DFT results

According to HSE06 ΔSCF on r2SCAN+rVV10 geometries, a C atom (in C3H6O2; bonded to 3 H and C) of reacted EtCOOH (turned into C4H9O2 (with CH3 from the slab, on Si)) on α-cristobalite SiO₂(101) with OSiMe3 and OH coverages of 2.4 and 2.4 nm⁻² (areal coverage of 0.61 per square nanometer) (remark: not checked against measurements; one of several forms of this termination; other products may be lower) has a core-level C 1s binding-energy shift (relative to C bonded to 3 H and C in gaseous EtCOOH) of -1.81 eV.